Calculated properties

[PET-OMat-S (machine-learned potential)] Pb4SSeTe2 [P2/m], neutral Se_S, 32-site supercell, all Δμ = 0 relative to the elemental phases: defect formation energy = -0.1 eV
[TM] CrPt6Sb [P4/mmm], neutral V_Pt (next to 2 Cr, 8 Pt and 2 Sb), 32-site supercell, all Δμ = 0 relative to the elemental phases (remark: doubtful: it includes the strain energy of another functional's geometry): defect formation energy = 1.2 eV
[MACE-MPA-0 (machine-learned potential)] rocksalt PbSe, neutral Ar_i, 32-atom cell, Pb-rich growth conditions: defect formation energy = 1.3 eV
[DFT (PBEsol)] Zn4SeTe3 [P-43m], neutral Zn interstitial, 32-atom cell, from the pure elements: defect formation energy = 2.1 eV
[r²SCAN-L] NbPd5Zn [P4/mmm], neutral V_Pd (11-fold site), 28-site supercell, all Δμ = 0 relative to the elemental phases (remark: doubtful: it includes the strain energy of another functional's geometry): defect formation energy = 1.7 eV
[PET-OMat-S (machine-learned potential)] α-LiMgN [F-43m], neutral V_N, 48-site supercell, all Δμ = 0 relative to the elemental phases: defect formation energy = 3.2 eV
[DFT (PBEsol)] V4AuCuC2 [P-6m2], neutral V vacancy (site 2 of 2), 32-atom cell, from the pure elements: defect formation energy = 4.0 eV
[rev-vdW-DF2] Hf3Sn2Se5Te5 [P1], neutral Se_i, 30-site supercell, all Δμ = 0 relative to the elemental phases (remark: doubtful: it includes the strain energy of another functional's geometry): defect formation energy = 0.2 eV
[PET-OMAD-S (machine-learned potential)] ZrNb3N4 [P-6m2], neutral V_N (next to 6 Nb), 32-site supercell, all Δμ = 0 relative to the elemental phases: defect formation energy = 2.4 eV
[DFT (PBEsol)] AgSnBi [R-3m], neutral V_Sn, 24-site supercell, all Δμ = 0 relative to the elemental phases: defect formation energy = 1.2 eV
[DFT (PBEsol)] CrVO4-type AlPO4, neutral V_O (3-fold site), 48-site supercell, all Δμ = 0 relative to the elemental phases: defect formation energy = 5.5 eV
[HSE06 hybrid DFT] ZrPt5As [P4/mmm], neutral Pt_Zr, 28-site supercell, all Δμ = 0 relative to the elemental phases (remark: doubtful: it includes the strain energy of another functional's geometry): defect formation energy = 4.3 eV
[DFT (PBEsol)] TiRh2Pd [P4/mmm], neutral Ti_Pd, 32-site supercell, all Δμ = 0 relative to the elemental phases: defect formation energy = -0.6 eV
[HSE06 hybrid DFT] Ga7AlN5P3 [Pm], neutral V_Ga (site 1 of 7), 32-site supercell, all Δμ = 0 relative to the elemental phases (remark: doubtful: it includes the strain energy of another functional's geometry): defect formation energy = 4.3 eV
[DFT (PBEsol)] Y2AuZn3Ga4 [P-4m2], neutral C interstitial, 30-atom cell, from the pure elements: defect formation energy = 2.5 eV
[MS-PBEl] FeTa2O6 [C2/m], neutral V_O (next to 1 Ta), 36-site supercell, all Δμ = 0 relative to the elemental phases (remark: doubtful: it includes the strain energy of another functional's geometry): defect formation energy = 6.1 eV